Simulation summary

DD-PBE0 gives amorphous indium gallium oxide (1:2 In:Ga) with one O replaced by F (at an O site with original Ga–O bond lengths of 1.86, 1.87 and 2.06 Å) (remark: a learned potential made the glass; not checked against measurements; one site in one model) a ΔE_rxn of O vacancy filling (½F2 reference, charge 0 → +1, EF = EC, negative when favored) of -4.17 eV and a ΔE_rxn of O vacancy filling (½F2 reference, charge +2 → +1, EF = EC, negative when favored) of -4.70 eV.
RPBE on r2SCAN geometries predicts that Si_Ti in a-TiN (average over sites) (remark: not checked against measurements; a learned potential made the glass) has a substitutional energy with respect to bulk silicon and bulk titanium of 2.48 eV.
DD-r2SCAN predicts that a tungsten substitutional on indium next to a nitrogen substitutional on oxygen in GaInO4Zn (P2/m) (cation-ordered phase, lowest-total-energy configuration at each defect charge) (remark: not checked against measurements) has a lowest principal value of the force dipole tensor at defect charge q = +2, Fermi level at the top of the valence band (positive when it dilates the crystal) of -5.7 eV, a second-largest principal value of the elastic dipole tensor Pij at q = +2 with the Fermi level at the valence band edge (positive sign for expansion) of -0.9 eV and a maximum eigenvalue of the elastic dipole tensor Pij for q = +2 and EF = E_VBM (positive = expansive) of 13.3 eV.
r2SCAN with semicore states predicts that an O atom (bonded to 1 In and 2 Ga at 1.84 to 2.07 Å) (the higher in coupling of 2 such) in amorphous InGaO_x (In/Ga = 1/5) (pristine structure from quench run 1) (remark: such values missed their lab check; a learned potential made the glass) has a nuclear quadrupole coupling constant C_Q of ¹⁷O of 5.43 MHz.